Calculated properties

Pt [#225], suspended (111)-oriented film, 0.68 nm in thickness,, slab of 3 atomic layers, ordered N adlayer (7.5 atoms/nm²) on the top surface by RPBE on rescaled PBEsol geometries (remark: not checked against measurements) => adsorption energy per N atom (against ½ N2, negative if bound, without zero-point energy) 0.95 eV